Simulation summary

Task: estimate the TASK result for an As vacancy near the Al$_2$O$_3$/cation-terminated In$_{0.5}$Ga$_{0.5}$As(001) interface (depth 7.9 Å into In$_{0.5}$Ga$_{0.5}$As from interface 1 (top cation-terminated In$_{0.5}$Ga$_{0.5}$As(001)/Al$_2$O$_3$ interface), bonded to 2 Ga and 2 In) (remark: one site in one model; a metastable level in HSE06; the same calculation in HSE06 missed its lab check).
Answer: E$_t$ − E$_v$ (+1/0), In$_{0.5}$Ga$_{0.5}$As 0.62 eV